Simulation summary

- Mo(110)-(2×1) with 0.5 ML of O in threefold hollow sites, C atom (bonded to H, O and 2 C) of intact adsorbed AlMe2(OiPr), surface coverage 0.89 nm⁻²: PBEsol ΔSCF on r²SCAN+rVV10 geometries (remark: its lab check passed, but had no case like this; at best metastable, as a reacted form is lower) E_B(C 1s) (E_F = 0, calibrated to one experimental line) 286.09 eV